GGA-PBEsol predicts that Si replacing Mo at the (211) twin in C11b-structured MoSi2 (one antisite atom per 0.85 nm²) (remark: not checked against measurements; the antisite atom relaxes over 1 Å off that site) has a segregation energy at the most stable site, relative to a substitutional site in bulk MoSi2 (negative = favorable segregation) of -2.05 eV.